Simulation summary

rMS-RPBEl predicts that In₄AuCu in P4/mmm (remark: doubtful) has a mixing enthalpy with respect to Fm-3m AuIn₂ and Fm-3m CuIn₂ of -1.558 meV per atom.